Q: What does r2SCAN give for TaPd (P4/nmm) (-1% strain applied along the [100] axis)?
A: The density of states within about 0.2 eV of the Fermi level is 0.507 states/eV per atom, the mean Fermi velocity is 4.761 10⁵ m/s, the energy relative to the unstrained cell is 0.558 meV/atom and the uniaxial stress, positive in tension is -1.069 GPa.

Task: estimate the r2SCAN result for PbVO2H (P4/mmm).
Answer: volume 11.7 Å³/atom